Simulation summary

| Compound | System | Method | Remark | Result |
|---|---|---|---|---|
| OH-covered SiO2 (101) surface (α-cristobalite model) with 4.9 (Si-O)3Si-OH groups per nm² | etch step (*O)3Si(OH) + HF(g) + MeOH(g) → (*O)3SiF + CH3OH(g) + H2O(g) (HF replacing OH, with MeOH as the proton's relay), A = 1.63 nm² per surface cell | r2SCAN+rVV10 | - | r(Si–F) for the newly formed bond, product 1.57 Å |
| F-Si(110) surface with each top Si atom singly terminated | etch step (*Si)SiF3 → *SiF + SiF2(g) (SiF2 leaving; once the site has reacted with 2 F2), 1.25 nm² slab model | r2SCAN+rVV10 | may include the relief of strain in an etched pit | length of the new silicon–fluorine bond in the reaction product 1.62 Å |